We ran r2SCAN with HSE06 band edges on the Mn<sub>Al</sub> defect in AlAgGe<sub>2</sub>O<sub>6</sub> (C2/c) (host decomposition products as atomic reservoirs) (remark: further charges may be stable) and found that its formation energy with Fermi level at valence band top (charge +1) is 0.73 eV.
We ran r2SCAN+rVV10 on tetragonal NbAs(001) grown on tetragonal Mo<sub>2</sub>N(001) (remark: the work of separation and contact potential missed their lab checks) and found that its work of separation is 2.05 J/m² and its contact potential is 0.68 eV.
When barium nickel oxide (Ba<sub>3</sub>NiO<sub>4</sub>) (R-3) is calculated with r2SCAN+U, the shear modulus is 34.4 GPa, the Young's modulus is 89.9 GPa, the Poisson ratio is 0.31, the density is 5.99 g/cm³, the hydrostatic bulk modulus is 75.9 GPa and the universal anisotropy index is 0.33.
When the Co-Ir-Pd compound CoIrPd (Pmmn) is calculated with r2SCAN+SOC, the magnetic anisotropy constant is 4.63 MJ/m³, the magnetic anisotropy energy is 1.2 meV per magnetic atom, the magnetic anisotropy field is 19 T, the magnetic hardness parameter is 3.96 and the bound on the energy product is 74 kJ/m³.
When the Mössbauer signal from 193Ir nuclei in ytterbium iridium boride (YbIr<sub>3</sub>B<sub>2</sub>) (P6/mmm) is calculated with r2SCAN, the quadrupole splitting (Ir) is -0.84 mm/s, the field gradient Vzz (Ir) is -4.95 ×10²¹ V/m² and the field gradient's asymmetry (Ir) is 0.83.
When the Nb-Ir-Ga compound NbIrGa (P-6m2) is calculated with r2SCAN, the quadrupole coupling size (Ir) is 233 MHz and the highest NQR line (Ir) is 117 MHz.
We ran r2SCAN+SOC on holes in Bi2S6O21 (P-1) (remark: The holes are so heavy that they may hop rather than move in bands, which the calculation assumes) and found that its highest power factor over relaxation time (300 K) is 0.87 ×10¹⁰ W/(m K² s).
When yttrium hafnium iridium germanide (Y<sub>2</sub>HfIr<sub>4</sub>Ge<sub>3</sub>) (P-4m2) is calculated with r2SCAN, the field gradient Vzz (Hf) is 3.46 ×10²¹ V/m², the quadrupole coupling size (Hf) is 282 MHz and the highest NQR line (Hf) is 60.3 MHz.
When La on W's site in RbLaW2O8 (C2/m) (site 4h at 0 0.34 0.5, in the growth that favours it most) is calculated with r2SCAN with HSE06 band edges, the formation energy with Fermi level at valence band top (charge 0) is 4.87 eV, the formation energy with Fermi level at valence band top (charge -2) is 9.57 eV and the formation energy with Fermi level at valence band top (charge -3) is 12.17 eV.
We ran r2SCAN+SOC on W3MoTe8 (P-6m2) (remark: The undoped crystal's own electrons and holes change the coefficient by 10 μV/K or more up to 10¹⁸ per cm³ at 600 K and up to 10¹⁹ at 900 K, and the second set's often at heavier doping and lower temperature too. Those values hang on the gap, and on giving electrons and holes the same relaxation time. r2SCAN usually makes a gap too narrow) and found that its undoped Seebeck coefficient (a, 900 K) is 9 μV/K.
When yttrium manganese ruthenium phosphide (YMnRuP<sub>2</sub>) (I-4m2) is calculated with r2SCAN, the Curie Weiss temperature is -615 K.
When the W<sub>Sb</sub> defect in weberite Ca<sub>2</sub>Sb<sub>2</sub>O<sub>7</sub> (4b lattice site, (x, y, z) = (0, 0, 0.5), growth limit where this defect forms most easily) is calculated with r2SCAN with HSE06 band edges (remark: further charges may be stable), the formation energy with Fermi level in mid gap is -0.44 eV.
When BaZnPF (P4/nmm) is calculated with GW (G0W0@r2SCAN), the calculated least direct gap is 1.59 eV.
When the tetragonal InGaAs<sub>2</sub>(001) [zincblende (100)]/tetragonal ZnSnP<sub>2</sub>(100) heterointerface, fit 2 is calculated with r2SCAN+rVV10 (remark: not checked against measurements), the valence offset (film less substrate) is 0.28 eV and the conduction offset (film less substrate) is -0.78 eV.
When the Gd<sub>Tl</sub> defect in thallium tantalum sulfide (TlTaS<sub>3</sub>) (Pnma) (in the growth environment that most promotes this defect) is calculated with r2SCAN with HSE06 band edges (remark: further charges may be stable), the formation energy with Fermi level in mid gap is 0.22 eV.
We ran r2SCAN+rVV10 with HSE06 band edges on PbI2 on TiNBr and found that its electron barrier from the lower sheet into the upper is 1.035 eV.
We ran r2SCAN+rVV10 on barium bismuth manganese sulfide (Ba<sub>2</sub>BiMnS<sub>5</sub>) (Cmc2<sub>1</sub>) and found that its rms displacement along one axis at 0 K (Ba) is 0.040 Å, its rms displacement along one axis at 0 K (Bi) is 0.037 Å, its rms displacement along one axis at 0 K (Mn) is 0.049 Å and its rms displacement along one axis at 0 K (S) is 0.058 Å.
We ran r2SCAN on calcium platinum antimonide (Ca<sub>2</sub>Pt<sub>3</sub>Sb) (R-3m) and found that its field gradient Vzz (Pt) is -18.7 ×10²¹ V/m² and its field gradient's asymmetry (Pt) is 0.50.
When holes in Bi2W2O9 (Pbcn) is calculated with r2SCAN+SOC, the Seebeck coefficient at 900 K (doping 1e+18 per cm³) is 828 μV/K, the Seebeck coefficient at 900 K (doping 1e+19 per cm³) is 630 μV/K, the Seebeck coefficient at 900 K (doping 1e+20 per cm³) is 432 μV/K and the Seebeck coefficient at 900 K (doping 1e+21 per cm³) is 237 μV/K.
We ran r2SCAN with HSE06 band edges on the Hf<sub>Si</sub> defect in alpha-quartz SiO<sub>2</sub> (P3<sub>2</sub>21) (in the growth environment that most promotes this defect) and found that its formation energy with Fermi level at valence band top (charge 0) is 1.77 eV, its formation energy with Fermi level at valence band top (charge -1) is 9.54 eV and its formation energy with Fermi level at valence band top (charge -2) is 16.22 eV.
We ran r2SCAN+SOC on scandium cobalt phosphide (Sc<sub>3</sub>Co<sub>4</sub>P<sub>4</sub>) (Immm) and found that its magnetic anisotropy constant is 0.17 MJ/m³ and its magnetic anisotropy energy is 0.039 meV per magnetic atom.
When CB electrons in K<sub>2</sub>SO<sub>3</sub> (P-3m1) is calculated with HSE06+SOC, the Seebeck coefficient at 600 K (doping 1e+18 per cm³) is -758 μV/K, the Seebeck coefficient at 600 K (doping 1e+19 per cm³) is -559 μV/K, the Seebeck coefficient at 600 K (doping 1e+20 per cm³) is -362 μV/K and the Seebeck coefficient at 600 K (doping 1e+21 per cm³) is -172 μV/K.
We ran r2SCAN+rVV10 on Na2Pt(OH)6 (P-3) (at 300 K) and found that its lattice thermal conductivity (c) is 3.5 W/(m K).
We ran r2SCAN+rVV10 with HSE06 band edges on the Pb<sub>Bi</sub> defect in matlockite-type BiOCl (in the growth environment that most promotes this defect) and found that its formation energy with Fermi level at valence band top (charge +1) is 0.26 eV.